According to DFT (PBEsol), Y3Au3Sb4 (I-43d) (+2.4% biaxial strain in the (001) plane, other dimensions held) has a direction-averaged hole mass m_h (harmonic mean) of 0.835 m₀, an E(ε) − E(0) of 16.29 meV atom⁻¹ and an average in-plane stress (σ_xx + σ_yy)/2 (tensile > 0) of 4.391 GPa. According to DFT (PBE), Cd4Se2STe (No. 25) (remark: doubtful) has a direction-averaged hole mass m_h (harmonic mean) of 0.141 m₀. At the DFT (PBE) level, HfSiO4 (P2/c) (at 8 GPa) (remark: doubtful) shows a direction-averaged hole mass m_h (harmonic mean) of 1.948 m₀. According to PBE+D3(BJ), Sb4S3Se3 (No. 6) (+2.4% (001) biaxial strain) has a direction-averaged hole mass m_h (harmonic mean) of 0.933 m₀, an E(ε) − E(0) of 7.045 meV atom⁻¹ and an average in-plane stress (σ_xx + σ_yy)/2 (tensile > 0) of 1.857 GPa. At the rev-vdW-DF2 level, Ga2Ge4O11 (No. 2) shows a direction-averaged hole mass m_h (harmonic mean) of 3.768 m₀. According to DFT (PBE), Tl3ClBr2 (No. 187) has a direction-averaged hole mass m_h (harmonic mean) of 0.345 m₀. According to DFT (PBE), InScN2 (R3m) has a direction-averaged hole mass m_h (harmonic mean) of 0.438 m₀, a Voigt–Reuss–Hill shear modulus of 47.91 GPa, an E_VRH of 128.1 GPa, a C11 of 215.6 GPa and a C12 of 100.5 GPa. At the DFT-LDA level, GeSi11 (No. 5) shows a direction-averaged hole mass m_h (harmonic mean) of 0.211 m₀. At the DFT-LDA level, GeSiO4 (C2) (remark: doubtful) shows a direction-averaged hole mass m_h (harmonic mean) of 4.516 m₀. According to WC, a two-dimensional structure of WSSe (ε = +4% along the shortest lattice translation, zero transverse strain) has a direction-averaged hole mass m_h (harmonic mean) of 1.859 m₀. According to DFT (PBEsol), NaBaZrBiO6 (F-43m) (-0.5% biaxial strain in the (001) plane) (remark: doubtful) has a direction-averaged hole mass m_h (harmonic mean) of 1.433 m₀. At the DFT (PBE) level, HfZrO4 (No. 7) (P = 7.5 GPa) (remark: doubtful) shows a direction-averaged hole mass m_h (harmonic mean) of 3.082 m₀. According to DFT (PBEsol), Al3P2As (P3m1) has a direction-averaged hole mass m_h (harmonic mean) of 0.307 m₀, a Voigt–Reuss–Hill shear modulus of 43.60 GPa, an E_VRH of 111.0 GPa, a C11 of 148.5 GPa and a C12 of 52.97 GPa. At the DFT (PBE) level, Zr3N2O3 (No. 36) (ε_biax = -2.25% in the (001) plane, all other strains zero) (remark: doubtful) shows a direction-averaged hole mass m_h (harmonic mean) of 1.782 m₀. According to DFT (PBEsol), Ge3SiO8 (No. 5) has a direction-averaged hole mass m_h (harmonic mean) of 2.714 m₀. At the DFT (PBEsol) level, Na2Sn2O3 (R-3m) shows a direction-averaged hole mass m_h (harmonic mean) of 0.232 m₀. According to r²SCAN+rVV10, InGa3Se3S (P3m1) has a direction-averaged hole mass m_h (harmonic mean) of 0.265 m₀. At the SCAN level, Si3N2O3 (No. 36) (remark: doubtful) shows a direction-averaged hole mass m_h (harmonic mean) of 1.579 m₀. According to DFT-LDA, WMo3O12 (No. 6) (+1.5% shear, axes [010] and [100]) has a direction-averaged hole mass m_h (harmonic mean) of 1.696 m₀. According to DFT (PBEsol), HfZr3O8 (No. 6) (+1.2% (001) biaxial strain) has a direction-averaged hole mass m_h (harmonic mean) of 2.646 m₀, an E(ε) − E(0) of 2.557 meV atom⁻¹ and an average in-plane stress (σ_xx + σ_yy)/2 (tensile > 0) of 3.048 GPa. According to DFT (PBEsol), Mg2ZnO3 (No. 139) (-0.8% (001) biaxial strain) has a direction-averaged hole mass m_h (harmonic mean) of 0.814 m₀, an E(ε) − E(0) of 1.314 meV atom⁻¹ and an average in-plane stress (σ_xx + σ_yy)/2 (tensile > 0) of -2.561 GPa. At the r2SCAN meta-GGA level, Ca5ZnO6 (No. 187) shows a direction-averaged hole mass m_h (harmonic mean) of 3.552 m₀. At the AM05 level, cubic Rb2KInF6 shows a direction-averaged hole mass m_h (harmonic mean) of 2.161 m₀. At the r2SCAN meta-GGA level, In2ScAlN4 (No. 8) shows a direction-averaged hole mass m_h (harmonic mean) of 1.364 m₀.